α-aluminum(III) oxide (space group No. 167), Co substitutional on Al, neutral defects, 1 × 10²⁰ cm⁻³, directionally averaged by HSE06 (partly with r²SCAN force constants) + T-matrix and Boltzmann transport (remark: the same calculation in r2SCAN missed its lab check) -> phonon thermal conductivity at 300 K with mean free paths limited to 20 nm by boundary scattering 12.3 W m⁻¹ K⁻¹, phonon thermal conductivity at 300 K with mean free paths limited to 100 nm by boundary scattering 20.3 W m⁻¹ K⁻¹, phonon thermal conductivity at 300 K with mean free paths limited to 1000 nm by boundary scattering 29.7 W m⁻¹ K⁻¹
Si(110), with one H on each top Si atom versus amorphous SiO2 with 4.1 OH per nm², initial uptake of SiH3Cl with no inhibitor, under 10 Pa of precursor by transition-state theory on HSE06-D3(BJ)//r²SCAN+rVV10 (no better than guessing on published processes) (remark: r2SCAN+rVV10 missed its lab check on sticking probabilities; first steps on ideal surfaces, not a film's selectivity; one patch of a glass that a learned potential made; the limits are for a further step that takes 1 s or no time; the slab has a lower form; this approach missed its lab check on selectivity) -> lower limit of log10 of the uptake rate on H-terminated Si(110) over that on SiO2 (400 °C) -8.9, lower limit of log10 of the uptake rate on H-terminated Si(110) over that on SiO2 (500 °C) -7.6, lower limit of log10 of the uptake rate on H-terminated Si(110) over that on SiO2 (600 °C) -6.7, upper limit of log10 of the uptake rate on H-terminated Si(110) over that on SiO2 (400 °C) -7.4, upper limit of log10 of the uptake rate on H-terminated Si(110) over that on SiO2 (500 °C) -6.4, upper limit of log10 of the uptake rate on H-terminated Si(110) over that on SiO2 (600 °C) -5.6
interstitial B at the Σ3 (111)[1-10] symmetric tilt grain boundary in fluorite NiSi2, one solute atom per 0.88 nm² by RPBE (remark: not checked against measurements) -> Rice-Wang ΔW_sep per solute, most favorable free-surface site on either side of the fracture (< 0 embrittling) 1.17 eV
zinc-blende AlAs (space group F-43m), B on As's site by r²SCAN with HSE06 band edges (remark: a further charge may be stable) -> highest stable charge q 0.00 e, q_min (lowest stable charge state) -2 e
reaction H2O2 + Si(OH)3(SnH3) → H2O + Si(OH)3(OSnH3) in aqueous solution, un-ionized molecules at 1 M in pure water, without explicit solvation by DLPNO-CCSD(T)/CBS//B3LYP-D4 plus ωB97M-V/SMD solvation (remark: checked against only a few measurements) -> free energy of reaction ΔG_r (T = 25 °C) -482.7 kJ/mol
reaction Ni(acac)* → Ni(CH3C(O)CC(CH3)O)* + H* on Al/Ni-terminated NiAl(110), acac: acetylacetonate by rev-vdW-DF2 (remark: this method puts whole depositions too far uphill) -> reaction energy for separately adsorbed reactants and products -0.02 eV
gas-phase reaction AuCl(NMe3) → AuCl + NMe3 by a collision-limit estimate on r²SCAN-D4//PBE0-D3(BJ) (remark: not checked against measurements) -> log10 of an upper bound on the high-pressure rate constant in s⁻¹ at 200 °C -5.3, log10 of an upper bound on the high-pressure rate constant in s⁻¹ at 300 °C -1.2, log10 of an upper bound on the high-pressure rate constant in s⁻¹ at 400 °C 1.6
elementary step COH* → CO* + H* on the Si-terminated (011) surface of IrSi (axes b < a < c) by harmonic transition-state theory on RPBE//rev-vdW-DF2 -> log10 of the forward rate constant in s⁻¹ at 200 °C 5.8, log10 of the forward rate constant in s⁻¹ at 300 °C 7.0, log10 of the forward rate constant in s⁻¹ at 400 °C 7.9, base-10 logarithm of the per-site reverse rate constant in s⁻¹ at 300 °C and unit coverages -3.0
gaseous Al(iPr)Cl2, name: dichloro(isopropyl)aluminium by ωB97M-V//ωB97X-D3(BJ) -> ΔE_relax (cation, neutral geometry → cation geometry) -0.94 eV
Ge-doped puckered SnS monolayer, Ge on the Sn sublattice, free-standing by rev-vdW-DF2 -> charge state with the lowest formation energy at midgap E_F 0.00 e
the reaction NiCl2* + Si* → NiCl* + SiCl* on Ni/Si-terminated NiSi(111) by RPBE//rev-vdW-DF2 (remark: this method puts whole depositions too far uphill) -> reaction energy for separately adsorbed reactants and products -0.55 eV
HCOOH* → HCOO* + H* on Rh(111) already carrying 6.0 × 10¹⁴ CO/cm², in-plane cell area 1.01 nm² by RPBE//rev-vdW-DF2 (remark: not checked against measurements) -> reaction energy for separately adsorbed reactants and products -0.12 eV
clean TiN(100), reaction Mo(cht)(CO)3 → Mo(cht)(CO)2* + CO* (Mo(cht)(CO)3 = tricarbonyl(cycloheptatriene)molybdenum) at a full inhibitor layer of butylphosphonic acid (bound by BuPO3H2 → PC4H10O3* + ½ H2; 5.6 per nm²), A = 1.78 nm² per cell by rev-vdW-DF2//r²SCAN+rVV10 (remark: not checked against measurements; a surface atom is drawn up, over an unknown barrier; from a constrained structure, not a true saddle; its electronic state is in doubt) -> ΔE‡ relative to the separated reactants 9.04 eV, activation barrier from the adsorbed state 9.42 eV, inhibitor-induced shift in transition-state energy (inhibited minus uninhibited surface, each at its best site) 9.62 eV
bixbyite diindium trioxide (space group No. 206), O self-interstitial, net magnetization 1 μB (q = +1), 0 μB (q = 0) by HISS (remark: such values missed their lab check) -> vertical transition energy for radiative electron capture, initial charge state +1 0.41 eV, vertical photoionization energy for electron emission from charge state 0 3.52 eV
bare Mo(110), reaction SiH2(NEt2)2 → C8H21N2Si* + H* (by C-H scission; SiH2(NEt2)2 = bis(diethylamino)silane) at a full inhibitor layer of butanethiol (bound by BuSH → C4H9S* + ½ H2; 5.9 per nm²), 1.54 nm² cell, gas at 10 Pa by transition-state theory on rev-vdW-DF2//r²SCAN+rVV10 (remark: not checked against measurements; from a constrained structure, not a true saddle; the final products' energy is unknown; with estimated vibrations) -> log₁₀ of the net reaction rate per surface site (s⁻¹) at 150 °C, side reactions ignored -58.7, log₁₀ of the net reaction rate per surface site (s⁻¹) at 250 °C, side reactions ignored -48.1, log₁₀ of the net reaction rate per surface site (s⁻¹) at 350 °C, side reactions ignored -40.9
a free-standing (-111) film of 2 cation layers cut from monoclinic (P21/c) Hf0.5Zr0.5O2, Hf and Zr in alternate planes, in-plane lattice relaxed, with areas as cut, bare by r²SCAN+rVV10 (remark: not checked against measurements; the k-mesh can miss a band edge) -> E_EA from the bulk CB edge on the high-vacuum-level side of the film 2.96 eV, electron affinity measured from the bulk E_C to the lower of the two surface vacuum levels 2.84 eV
amorphous multicomponent oxide with In, Ga and Zn cations in a mole ratio of 2:1:1, O atom (bonded to 2 In and 1 Ga at 1.85 to 2.09 Å), non-defective cell, melt-quench realization 6 by LAK on r²SCAN geometries (remark: such values missed their lab check; a learned potential made the glass) -> ¹⁷O quadrupolar coupling constant C_Q 4.24 MHz
AlN (space group P63mc), I2 stacking fault on (0001), with 2×10²⁰ free holes per cm³ by r2SCAN -> excess volume per unit fault area, ΔV/A 0.07 Å
stack of MoS2, MoS2 and WS2 (bottom to top) in AbA BaB CbC stacking, stacking notation starts at the bottom, capitals mark anions, common in-plane lattice imposed on the layers by LDA (remark: not checked against measurements; the LDA lacks long-range dispersion) -> interlayer binding energy E_b per interface 12.76 meV Å⁻²
non-crystalline InGaZnO4, O atom (neighbours Zn at 1.94 Å (which has 4 O), In at 2.14 Å (5 O), In at 2.14 Å (5 O), In at 2.34 Å (7 O)), non-defective cell, melt-quench realization 7 by r²SCAN ΔSCF (remark: not checked against measurements; a learned potential made the glass) -> ΔBE(O 1s) relative to the O mean in the defect-free film -0.26 eV
columbium carbide (space group No. 225), Ru substitutional on C by r2SCAN -> Ru Bader charge -1.20 e, magnetic moment on the Ru atom 0.0 Bohr magnetons, Ω_rel 12.2 Å3, shortest ruthenium-niobium distance 2.43 Å
(2×1) Si(100) with Cl on every dimer atom, one each, etch step (*Si)SiCl3 + HCl(g) → *SiH + SiCl4(g) (HCl breaking the last Si-Si back bond; once the site has reacted with 2 Cl2; Ge in place of one of the site's Si neighbours), surface area of 1.18 nm² per cell by RPBE//r²SCAN+rVV10 (remark: not checked against measurements; includes the strain of a crowded layer; other bonds change too) -> overall reaction energy, separated reactants to separated products -4.30 eV, E(adsorbed products) − E(separated reactants) -4.11 eV, desorption energy (E_des) of the gas-phase product -0.20 eV
Y2Ni2Sn (space group Immm), r2SCAN structure, axes a < b < c by HSE06 + Boltzmann transport with a constant relaxation time (remark: the same calculation in r2SCAN missed its lab check on Hall coefficients for a constant mean free path; a component's sign depends on the scattering that is assumed) -> ordinary R_H at 295 K (H ∥ a, low-field limit, negative if electron-like) -5.73 ×10⁻¹⁰ m³/C, ordinary Hall coefficient for B ∥ b and ω_cτ ≪ 1 at 295 K (R_H < 0 for electrons) -4.32 ×10⁻¹⁰ m³/C, initial slope dρ_H/dB of the ordinary Hall resistivity at 295 K for B ∥ c (negative if electron-like) -1.54 ×10⁻¹⁰ m³/C, direction-averaged ordinary low-field Hall coefficient R_H at 295 K (negative for electrons) -3.87 ×10⁻¹⁰ m³/C
Cl occupying W sites at the coincidence-lattice interface of tetragonal WSi2(110) against Ti-terminated TiN(111), most compressed W site, solute density 1/0.71 nm⁻², coincidence cell 4:9, twist 0.2°, ε(TiN) = 1.2%, 0.4% by r2SCAN (remark: not checked against measurements; an idealized interface, with no sites tried inside the TiN) -> segregation energy relative to a substitutional site in bulk WSi2 (negative = favorable segregation) -0.42 eV